Sc3AlIn2F14 (Imm2, #44) by HSE06+BSE → electron–hole binding energy of the lowest direct excitonic state 1.058 eV, spectral reflectance at 589 nm 8.292 %, optical constant n at 589 nm 1.809
C2H8FN4O4P (Cc, #9) by HSE06+BSE → electron–hole binding energy of the lowest direct excitonic state 2.941 eV, excitation energy of the lowest-lying bright excitonic state 4.969 eV, RI at 589 nm (incl. excitons) 1.671
MgZn2Cl6 (C2/m) by G0W0+BSE → electron–hole binding energy of the lowest direct excitonic state 1.034 eV, RI at 589 nm (incl. excitons) 1.905
Na4UO5 (I4/m, #87) by HSE06+BSE (remark: doubtful) → electron–hole binding energy of the lowest direct excitonic state 2.206 eV, excitation energy of the lowest-lying bright excitonic state 3.117 eV
β-cristobalite silica (I-42d, #122) by HSE06+BSE → electron–hole binding energy of the lowest direct excitonic state 1.335 eV, RI at 589 nm (incl. excitons) 1.521; vs measured: SiO2 (amorphous): refractive index 1.46 (glass); SiO2 (α-quartz, P3121): exciton binding energy 0.6 eV (single crystal, approximate, absorption edge minus first exciton peak)
C4H8N3O4As (P1), at 2 GPa by HSE06+BSE → electron–hole binding energy of the lowest direct excitonic state 1.296 eV, excitation energy of the lowest-lying bright excitonic state 3.206 eV, RI at 589 nm (incl. excitons) 1.914
BaMg2P2O8 (P-3, #147) by HSE06+BSE → electron–hole binding energy of the lowest direct excitonic state 1.179 eV, RI at 589 nm (incl. excitons) 1.627
CClN (I4mm, #107), at 4.5 GPa by HSE06+BSE → electron–hole binding energy of the lowest direct excitonic state 2.113 eV, excitation energy of the lowest-lying bright excitonic state 5.126 eV, RI at 589 nm (incl. excitons) 1.828
MgCd2F6 (P-31m, #162) by HSE06+BSE → electron–hole binding energy of the lowest direct excitonic state 1.451 eV, excitation energy of the lowest-lying bright excitonic state 4.981 eV, RI at 589 nm (incl. excitons) 1.556
La2AsPO8 (I-4, #82), -1% uniaxial strain along [100] by HSE06+BSE (remark: doubtful) → electron–hole binding energy of the lowest direct excitonic state 1.033 eV, excitation energy of the lowest-lying bright excitonic state 5.592 eV, RI at 589 nm (incl. excitons) 1.931
CS14 (R-3m) by HSE06+BSE → electron–hole binding energy of the lowest direct excitonic state 1.801 eV, excitation energy of the lowest-lying bright excitonic state 2.805 eV
C2HgN2 (I-42d, #122) by HSE06+BSE → electron–hole binding energy of the lowest direct excitonic state 1.604 eV, excitation energy of the lowest-lying bright excitonic state 5.126 eV, RI at 589 nm (incl. excitons) 1.739; vs measured: refractive index 1.645 (at 589 nm, 298 K)
chlorotrifluoromethane (Cmc21, #36), at 4 GPa by HSE06+BSE → electron–hole binding energy of the lowest direct excitonic state 3.652 eV, excitation energy of the lowest-lying bright excitonic state 7.196 eV, RI at 589 nm (incl. excitons) 1.595
magnesium hexafluorotitanate (Fm-3m, #225) by HSE06+BSE → electron–hole binding energy of the lowest direct excitonic state 3.568 eV, excitation energy of the lowest-lying bright excitonic state 4.537 eV, RI at 589 nm (incl. excitons) 1.570
Sr2HFBr2 (P-4m2, #115), on the lattice of Ba2HFBr2 by HSE06+BSE → electron–hole binding energy of the lowest direct excitonic state 0.753 eV, excitation energy of the lowest-lying bright excitonic state 4.370 eV, RI at 589 nm (incl. excitons) 1.952
cubic double perovskite strontium aluminum tantalate by HSE06+BSE → electron–hole binding energy of the lowest direct excitonic state 0.750 eV, spectral reflectance at 589 nm 13.19 %, optical constant n at 589 nm 2.141
chlorogermane (Cmc21, #36), -1% biaxial strain in the (001) plane by HSE06+BSE → electron–hole binding energy of the lowest direct excitonic state 1.496 eV, excitation energy of the lowest-lying bright excitonic state 4.767 eV, RI at 589 nm (incl. excitons) 1.798
Ca2GaNbO6 (I4/m, #87), on the lattice of Sr2GaNbO6 by HSE06+BSE → electron–hole binding energy of the lowest direct excitonic state 0.872 eV, excitation energy of the lowest-lying bright excitonic state 4.628 eV, RI at 589 nm (incl. excitons) 2.215
Sc2H2FBr3 (P3m1, #156) by HSE06+BSE → electron–hole binding energy of the lowest direct excitonic state 0.715 eV, excitation energy of the lowest-lying bright excitonic state 3.370 eV, RI at 589 nm (incl. excitons) 2.433
wurtzite-derived Mg2PN3 by HSE06+BSE → electron–hole binding energy of the lowest direct excitonic state 0.597 eV, RI at 589 nm (incl. excitons) 2.115
C9H5N (P-1, #2), +1.5% biaxial strain in the (001) plane by HSE06+BSE → electron–hole binding energy of the lowest direct excitonic state 1.821 eV, excitation energy of the lowest-lying bright excitonic state 2.545 eV
RbAlSe2O8 (P-3m1, #164), at 16 GPa by HSE06+BSE → electron–hole binding energy of the lowest direct excitonic state 1.354 eV, excitation energy of the lowest-lying bright excitonic state 4.369 eV, RI at 589 nm (incl. excitons) 1.762
magnesium orthosilicate (P-3m1, #164), -2.4% biaxial strain in the (0001) plane, other dimensions held by HSE06+BSE → electron–hole binding energy of the lowest direct excitonic state 0.763 eV, RI at 589 nm (incl. excitons) 1.716; vs measured: unstrained Mg2SiO4 (olivine): refractive index 1.651 (at 589 nm, mean index)
Li8SnGeO8 (Amm2, #38), +3% shear strain between [010] and [001] by G0W0+BSE → electron–hole binding energy of the lowest direct excitonic state 1.050 eV, excitation energy of the lowest-lying bright excitonic state 5.040 eV, absorption edge at α = 10 μm⁻¹ 4.914 eV, spectral reflectance at 589 nm 7.849 %, optical constant n at 589 nm 1.778